[SOGGA] trigonal As4Au2Ba3Zn2 (P-3m1), Mg(Au) defect, 1 in 6 (remark: doubtful: it includes the strain energy of another functional's geometry): substitution energy = 0.8 eV